AsCl2⁺ + F + 2e⁻ channel in electron ionization of gaseous AsFCl2 | ωB97M-V//ωB97X-D3(BJ) (remark: not checked against measurements) | thermochemical threshold at 0 K 13.12 eV